A (010)-oriented surface of CuLaO<sub>3</sub> (space group Pbcm, orthorhombic) (t<sub>film</sub> = 12.6 Å) was studied in SevenNet-l3i5 (machine-learned potential), where its γ<sub>surf</sub> equals 0.89 J m⁻².
Within DFT (r2SCAN), Ti substituting for Zr in SrZrTeO6 (space group P312) (1 in 6) is found to have a lattice parameter a of 5.377 angstrom, a unit-cell edge length c of 5.289 angstrom, a mean dopant–neighbour distance over the 6 closest atoms of 1.979 angstrom and a relative change in volume per atom of -1.070 %.
A (001)-oriented surface of CrW (space group Imma, orthorhombic) (t<sub>film</sub> = 4.3 Å) was studied in PET-OMat-S (machine-learned potential), where its γ<sub>surf</sub> equals 2.95 J m⁻².
In experiments on TaB2 (P6/mmm), the work function is 4.09 eV (298 K). A (11-20)-oriented surface of AlB2-type TaB<sub>2</sub> (t<sub>film</sub> = 9.3 Å) was studied in DFT (LDA), where its work function Φ equals 5.08 eV.
Sr3ZnN (space group Pm-3m) was studied in SOGGA, where its DOS within ~0.4 eV of E<sub>F</sub> equals 0.769 states/eV per atom.
A neutral missing copper atom in CuCaBN (space group P4/nmm, tetragonal) (32 atoms/cell) was studied in DFT (r2SCAN), where its average nearest-neighbor outward relaxation at the defect site equals 0.057 angstrom and its max. displacement of host atoms equals 0.176 angstrom.
A (110)-oriented surface of ZnAg<sub>2</sub>GeS<sub>4</sub> (space group Pmn2<sub>1</sub>, orthorhombic) (t<sub>film</sub> = 10.2 Å) was studied in vdW-DF2, where its IP equals 5.76 eV.
Within PET-MAD-S 1.6 (machine-learned potential), Sn<sub>2</sub>Si<sub>5</sub> (space group C2/m, monoclinic) is found to have a lowest zone-centre optic mode frequency (negative when imaginary) of 62.19 cm^-1.
Within HSEsol, a sheet of MnFeS2 (space group P-4m2) (4 layers) is found to have a magnetic moment of 1.75 μB/atom.
Sc<sub>5</sub>AsSe<sub>5</sub> (space group C2/m, monoclinic) was studied in r²SCAN+D3(BJ)-ATM+SOC, where its DOS within ~0.4 eV of E<sub>F</sub> equals 0.335 states/eV per atom.
Au<sub>2</sub>Nb (space group P6/mmm, hexagonal) was studied in DFT (PBEsol), where its DOS within ~0.2 eV of E<sub>F</sub> equals 0.313 states/eV per atom and its average Fermi velocity equals 6.238 10⁵ m/s.
Within DFT (r2SCAN), a (100)-oriented surface of Al<sub>2</sub>AuZr<sub>2</sub> (space group P4/mbm, tetragonal) (t<sub>film</sub> = 13.1 Å) is found to have a γ<sub>surf</sub> of 1.90 J m⁻².